DFT results

crystal  system  theory  remark  result
gas-phase ligand-exchange reaction GeCl$_{3}$CH$_{3}$ + Al(CH$_{3}$)$_{3}$ → GeCl$_{2}$(CH$_{3}$)$_{2}$ + Al(CH$_{3}$)$_{2}$Cl  -  transition-state theory with Eckart tunneling on r2SCAN-D4//ωB97X-D3(BJ)  not checked against measurements  log10 k at 100 °C (high-pressure limit, k in cm³ molecule⁻¹ s⁻¹) -22.6; log10 k at 200 °C (high-pressure limit, k in cm³ molecule⁻¹ s⁻¹) -21.1; log10 k at 300 °C (high-pressure limit, k in cm³ molecule⁻¹ s⁻¹) -20.1; log10 k at 400 °C (high-pressure limit, k in cm³ molecule⁻¹ s⁻¹) -19.4
amorphous 2:1:1 indium-gallium-zinc oxide  O atom (bonded to 2 In, 1 Ga and 1 Zn; 2.78 Å from the defect) at an O vacancy with one H 2.3 Å away (charge -1; as H on metal; the missing O was bonded to 1 In and 2 Ga; the metals nearest to the vacant site are Ga at 1.7 Å, In at 1.7 Å, Ga at 2.2 Å, Zn at 3.2 Å and In at 3.2 Å)  LAK on r2SCAN geometries  such values missed their lab check; a learned potential made the glass; it may ionize in a larger cell; metals trap two of the electrons, and in HSE06 such forms are almost never as stable as charge +1  ¹⁷O quadrupole coupling C_Q (eQV_zz/h) -2.28 MHz